Computed values

SiC [P63mc, no. 186], SSSF (3,1) on (0001), 4H polytype, Zhdanov numbers counted towards the Si face, under 2% compressive biaxial strain in the plane, repeated every 51 Å | DFT-r2SCAN (remark: not checked against measurements; a shift away from the gap comes only from the repetition) | theoretical narrowing of the energy gap E_g: 0.142 eV | ΔE_v relative to the perfect crystal: -0.003 eV | conduction band offset relative to the perfect crystal (positive upward): -0.144 eV